Calculated properties

Q: What does DFT-PBEsol give for HfZrN2O (space group I4mm)?
A: The volume is 17.3 Å³/atom.

Q: What does DFT-r2SCAN give for In4P3Bi (space group Amm2)?
A: The lowest Γ-point phonon frequency excluding acoustic modes (imaginary reported as negative) is 23.63 cm⁻¹.

Q: What does DFT-r2SCAN give for ZnMg₃Ca (space group I4mm)?
A: The density of states within about 0.2 eV of the Fermi energy is 0.570 states/eV per atom, the direction-averaged Drude plasma frequency is 6.481 eV, the bare in-plane plasma frequency ωp,ab is 6.550 eV, the Drude ħω_p (c-axis component) is 6.340 eV, the direction-averaged resistivity scaling figure of merit (ρ0λ) is 10.36 10⁻¹⁶ Ω m² and the ab-plane ρ × λ is 10.27 10⁻¹⁶ Ω m².

Task: estimate the PET-MAD-S 1.6 (machine-learned potential) result for Rb₂SCl₄IBr (space group I4mm).
Answer: E_f -1.12 eV/atom

Q: What does PET-OMAD-S+D3(BJ) (machine-learned potential) give for ZrMgLi₂Se₄ (space group P2/m)?
A: The bulk modulus B0 is 52 GPa.

Q: What does Stillinger-Weber (force field) give for Zn5S2Se2Te (space group R3m)?
A: The volume is 23.0 Å³/atom.

Q: What does DFT-r2SCAN give for NiNaCl₃ (space group R-3) (remark: doubtful)?
A: The direction-averaged hole mass mh (harmonic mean) is 3.558 mₑ.

Q: What does AM05 give for Cd₂Au₂YMg (space group P-3m1) ((0001) plane strained biaxially by +1.5%)?
A: The theoretical band gap is 0.00 eV.